Simulation summary

According to HSE12s, La$_{2}$CaTiO$_{6}$ (space group R$\bar{3}$) (fixed La$_{2}$PbTiO$_{6}$ cell) has a calculated minimum direct energy gap of 5.104 eV. At the HSE06 hybrid DFT level, SnSiGe$_{2}$ (space group C2/m) shows a calculated minimum direct energy gap of 0.601 eV.